First-principles data

Compound, Space group, Theory, Remark, Result
PdNiGeSi, Pmn21, PBE+rVV10L, doubtful: it includes the strain energy of another functional's geometry, E_f -0.40 eV per atom
AuCuO4F2, C2, PBE+D3(BJ), -, "unit-cell edge length a 7.463 angstrom; unit-cell parameter b 6.634 angstrom; length of lattice vector c 4.305 angstrom; ρ_calc 5.652 g/cm^3; mean nearest-neighbour (NN) spacing 1.630 angstrom; ∠(a, c) of the conventional cell 92.10 °"